Calculated properties

| Compound | Symmetry | Case | Functional | Remark | Result |
|---|---|---|---|---|---|
| SiC | P63mc | wurtzite structure, in tension along [2-1-10], other stresses relaxed | DFT (r2SCAN) | this method missed its lab check | ideal strength in tension (first peak of the true stress vs. strain curve) 62.3 GPa; normalised ideal strength σid/E 0.122 |
| second transition state in the aqueous cleavage of the Si-Si bond of Si(OH)3-Si(SiH3)(GeH3)2 (a cluster model of SiGe) by F⁻ | - | 3 further explicit waters, etchant at 1 mol/L, associative path; at this point: Si-Si breaks | ωB97M-V/SMD//B3LYP-D4 | - | Si-Si WBO (bond to leaving group) 0.50; intrinsic atomic orbital (IAO) charge on the Si center 1.77 e; IAO partial charge of the leaving silicon atom -0.37 e |
| Ruddlesden–Popper (RP) compound Sr4Hf3O10 | - | (001) epilayer, in-plane strain 0%, space group P21/c, Ruddlesden-Popper prototype axes a ≤ b, monodomain, strain clamped, T = 0 K | DFT (LDA) | not checked against measurements; the Ruddlesden-Popper cell can't hold tilts that may lower it | lowest principal value of the static dielectric constant κ 19.2; principal static dielectric constant ε2 (ε1 ≤ ε2 ≤ ε3) 24.2; maximum principal static relative permittivity 30.0 |
| theta-Al2O3 | - | vacancy-N pair (Va_Al–N_O), charge -2, spin 1, on the Al site with 4 O at a mean 1.77 Å and the O site with 3 Al at a mean 1.83 Å, about Cs symmetry | PBEsol on HSE06 geometries | such values missed their lab check; not corrected for spin contamination | DSS 41741 MHz; unsigned ZFS E value (electron spin dipolar term only) 317 MHz |
| SiHCl3* → SiHCl2* + Cl* on Nb-precovered, Si-terminated NbSi2(10-12) (16.9 Nb/nm²) | - | slab area 1.53 × 10⁻¹⁴ cm² per cell | RPBE//rev-vdW-DF2 | the surface itself rearranges; the layer rearranges into a lower form than its reference; an adsorbed state may be short-lived; it may split as it lands; counts from the reactant's rearranged layer; the layer is metastable; the path may rise further; only an estimate, as no saddle converged; a reactant or product has no intact minimum | barrier height from the adsorbed reactant to the transition state 0.37 eV |
| HfN | Fm-3m | free-standing [110] nanowire (d = 1.05 nm), Hf12N12 per period, 24 atoms in total | RPBE on rescaled r²SCAN geometries | - | maximum magnetic moment per atomic site 0.29 μB; lowest site magnetic moment (largest moment taken as positive) -0.02 μB; net magnetic moment per 24-atom cell (sum of atomic moments) 0.59 μB |
| amorphous In-Ga-Zn oxide (In:Ga:Zn = 4:1:1) | - | O atom (bonded to 3 In and 1 Zn; 3.75 Å from the defect) at two interstitial H from a split H2 (charge 0; as one H on metal and a hydroxyl; the metals nearest to either H are In at 1.8 Å, In at 2.6 Å, In at 2.6 Å, In at 2.6 Å and In at 2.7 Å) | DFT (r2SCAN) | not checked against measurements; a learned potential made the glass; with the core hole its sign may differ | initial-state O 1s core-level shift (CLS) from the mean O binding energy in the defect-free film -0.48 eV; initial-state chemical shift of the O 1s XPS binding energy from the same atom's defect-free value -0.08 eV |
| gaseous CuI2 | - | name: copper diiodide | binary-encounter-Bethe (BEB) theory on G0W0 levels//ωB97X-D3(BJ) | not checked against measurements | maximum total ionisation cross section by electron impact 13.6 Å²; electron energy E_max at peak ionization cross section 64 eV |
| interface-near V_Ge in pseudomorphically strained Ge on Si(001) | - | site with 4 bonded Ge neighbours, 2.2 Å into Ge from interface 1 | hybrid DFT (HSE06) | one site in one model; this method missed its lab check | defect level for the vertical transition from charge 0 to -1, measured from the germanium valence band edge 0.15 eV; E(q = -1, geometry of q = 0) − E(q = -1, relaxed geometry) 0.11 eV; defect level for the vertical transition from charge -1 to 0, measured from the germanium valence band edge -0.07 eV; E(q = 0, geometry of q = -1) − E(q = 0, relaxed geometry) 0.11 eV; mass-weighted atomic displacement on charge capture or emission, ΔQ (0/-1) 2.8 amu^½ Å |
| AlRu | Pm-3m | Y substitutional on Al (Y_Al), chemical potentials bounded by the elemental phases or spontaneous vacancy formation, competing compounds not considered | RPBE on r²SCAN geometries | not checked against measurements | solution energy of Y under Ru-rich conditions, relative to bulk Y 0.58 eV; solution energy of Y under Al-rich conditions, relative to bulk Y 1.85 eV |
| the aqueous oxidation of the Si-Si bond of SiH2(SiH3)-SiH3 (a cluster model of silicon) by HO2⁻ | - | no further explicit waters, etchant at 1 mol/L, multistep oxidation | ωB97M-V/C-PCM//B3LYP-D4 | this method missed its lab check; with so few waters the separated reactants lie too high, so the etchant seems too reactive | reactant-complex free energy at 25 °C, referenced to the free reactants 27.9 kJ mol⁻¹; relative Gibbs free energy of Int1 (bond unbroken, 25 °C, separated reactants = 0) -35.6 kJ mol⁻¹; ΔG‡_TS2 vs. infinitely separated reactants, Si-O formation with Si-O scission, 25 °C 1.9 kJ mol⁻¹; second-intermediate free energy referenced to the free reactants (adduct, 25 °C) -34.7 kJ mol⁻¹; Gibbs energy of the third transition state relative to the separated reactants (Si-O forms, Si-Si breaks and O-O breaks, 25 °C) -7.6 kJ/mol; Gibbs free energy of the product complex relative to the separated reactants at 25 °C -532.5 kJ mol⁻¹ |
| interfacial S at coincident Mo(110)/Ti(0001) | - | A = 1.05 nm² per solute, coincidence lattice of 15:14 surface meshes, azimuthal rotation 0.4°, Ti strained by 1.4% and -0.6% | DFT (r2SCAN) | not checked against measurements; an idealized interface, with no sites tried inside the Ti; the partner has distorted; a lower, rearranged form isn't counted; the host has moments that may be an artifact | free-surface segregation energy in molybdenum, solute on the Mo fracture surface, referenced to a bulk substitutional site (negative if bound) -4.68 eV |